GGA-PBEsol run on Gd-doped wurtzite AlN with Gd on 16.7% of cation sites, (0001)-oriented film at +1% epitaxial strain, biaxial, one Al40Gd8N48 special quasirandom structure, uniform switching through the hexagonal layered (h-BN-type) phase (remark: the same calculation in r2SCAN+rVV10 missed its lab check; real films switch at far lower fields) finished: intrinsic coercive field from the maximum slope of the switching path, forward = 28.0 MV/cm, backward-switching intrinsic E_c, from the steepest gradient of the energy–polarization path = 27.5 MV/cm
DFT-LDA run on wurtzite-type GaN with zinc substituted on 12.5% and zirconium on 12.5% of the cation sites, zero stress, single Ga36Zn6Zr6N48 SQS, homogeneous polarization switching via the nonpolar h-BN-like phase (remark: the same calculation in r2SCAN+rVV10 missed its lab check; real films switch at far lower fields) finished: intrinsic coercive field from the maximum slope of the switching path, forward = 25.6 MV/cm, backward-switching intrinsic E_c, from the steepest gradient of the energy–polarization path = 27.0 MV/cm
DFT-LDA run on wurtzite-type GaN with magnesium substituted on 4.17% and titanium on 4.17% of the cation sites, zero stress, single Ga44Mg2Ti2N48 SQS, homogeneous polarization switching via the nonpolar h-BN-like phase (remark: the same calculation in r2SCAN+rVV10 missed its lab check; real films switch at far lower fields) finished: intrinsic coercive field from the maximum slope of the switching path, forward = 37.5 MV/cm, backward-switching intrinsic E_c, from the steepest gradient of the energy–polarization path = 36.9 MV/cm
GGA-PBEsol run on polar Pca2₁ phase of Hf0.5Zr0.5O2 with 6.25 cat.% Ga and compensating vacancies on 1.56% of O sites, (111) layer under equibiaxial strain of -1%, one Hf15Zr15Ga2O63 special quasi-random cell, domain-wall-free switching through Pbcm with oxygen displaced across the cation layers (remark: the same calculation in r2SCAN+rVV10 missed its lab check; real films switch at far lower fields) finished: intrinsic coercive field from the maximum slope of the switching path, forward = 16.1 MV/cm, backward-switching intrinsic E_c, from the steepest gradient of the energy–polarization path = 14.7 MV/cm
r²SCAN+rVV10 run on polar orthorhombic (Pca21) HfO2 with Ga on 12.5% of the cation sites and Ta on 12.5% of the cation sites, stress-free, one quasi-random Hf24Ga4Ta4O64 cell, uniform polarization reversal with oxygen crossing the cation planes, through Pbcm (remark: this method missed its lab check; real films switch at far lower fields) finished: intrinsic coercive field from the maximum slope of the switching path, forward = 14.7 MV/cm, backward-switching intrinsic E_c, from the steepest gradient of the energy–polarization path = 15.2 MV/cm
GGA-PBEsol run on polar orthorhombic (Pca21) HfO2, (101) film at +1% biaxial strain, uniform polarization reversal with oxygen crossing the cation planes, through Pbcm (remark: the same calculation in r2SCAN+rVV10 missed its lab check; real films switch at far lower fields) finished: intrinsic coercive field from the maximum slope of the switching path, forward = 19.0 MV/cm, backward-switching intrinsic E_c, from the steepest gradient of the energy–polarization path = 19.0 MV/cm
r²SCAN+rVV10 run on Hf0.5Zr0.5O2 in the polar orthorhombic Pca2_1 structure with Y replacing 12.5% and Ti replacing 6.25% of the cations, charge-balanced by vacancies on 3.12% of the O sites, zero external stress, single Hf13Zr13Y4Ti2O62 SQS cell, concerted ferroelectric switching by O migration across the cation layers via Pbcm (remark: this method missed its lab check; real films switch at far lower fields) finished: intrinsic coercive field from the maximum slope of the switching path, forward = 16.0 MV/cm, backward-switching intrinsic E_c, from the steepest gradient of the energy–polarization path = 22.2 MV/cm
DFT-LDA run on HfO2 (Pca2₁) doped with Ti at 18.8% of the cation sublattice, zero stress, single Hf26Ti6O64 SQS cell, homogeneous polarization switching with polar and spacer layers interchanged (remark: the same calculation in r2SCAN+rVV10 missed its lab check; real films switch at far lower fields) finished: intrinsic coercive field from the maximum slope of the switching path, forward = 12.1 MV/cm, backward-switching intrinsic E_c, from the steepest gradient of the energy–polarization path = 14.2 MV/cm
r²SCAN+rVV10 run on polar orthorhombic (Pca21) ZrO2 with Nd on 6.25% of the cation sites and compensating vacancies on 1.56% of the O sites, stress-free, one quasi-random Zr30Nd2O63 cell, uniform polarization reversal with oxygen crossing the cation planes, through Pbcm (remark: this method missed its lab check; real films switch at far lower fields) finished: intrinsic coercive field from the maximum slope of the switching path, forward = 14.5 MV/cm, backward-switching intrinsic E_c, from the steepest gradient of the energy–polarization path = 13.8 MV/cm
r²SCAN+rVV10 run on polar Pca2₁ phase of Hf0.5Zr0.5O2 with 6.25 cat.% Al and compensating vacancies on 1.56% of O sites, zero stress, single Hf15Zr15Al2O63 SQS cell, homogeneous polarization switching with polar and spacer layers interchanged (remark: this method missed its lab check; real films switch at far lower fields) finished: intrinsic coercive field from the maximum slope of the switching path, forward = 9.6 MV/cm, backward-switching intrinsic E_c, from the steepest gradient of the energy–polarization path = 6.0 MV/cm
r²SCAN run on polar orthorhombic (Pca21) HfO2 with Gd on 12.5% of the cation sites, Ti on 6.25% of the cation sites and compensating vacancies on 3.12% of the O sites, stress-free, one quasi-random Hf26Gd4Ti2O62 cell, uniform polarization reversal with oxygen crossing the cation planes, through Pbcm (remark: the same calculation in r2SCAN+rVV10 missed its lab check; the polar phase is strongly distorted; real films switch at far lower fields) finished: intrinsic coercive field from the maximum slope of the switching path, forward = 16.7 MV/cm, backward-switching intrinsic E_c, from the steepest gradient of the energy–polarization path = 26.4 MV/cm
DFT-LDA run on polar orthorhombic (Pca21) ZrO2 with Sc on 6.25% of the cation sites and compensating vacancies on 1.56% of the O sites, (111) film at -2% biaxial strain, one quasi-random Zr30Sc2O63 cell, uniform polarization reversal with oxygen crossing the cation planes, through Pbcm (remark: the same calculation in r2SCAN+rVV10 missed its lab check; real films switch at far lower fields) finished: intrinsic coercive field from the maximum slope of the switching path, forward = 15.1 MV/cm, backward-switching intrinsic E_c, from the steepest gradient of the energy–polarization path = 14.8 MV/cm